Computed values

[TASK] H_i near the a-Al₂O₃/a-SiO₂ interface, host a-SiO₂, depth from interface 2: 3.6 Å, bonded neighbors: 1 O at q = +1, 1 Si at q = -1 (remark: one site in one model; shallow levels aren't counted): most stable defect charge state with the Fermi energy at the amorphous Al₂O₃ valence-band edge = 1 e, charge state of lowest formation energy at the conduction band minimum of amorphous Al₂O₃ = -1 e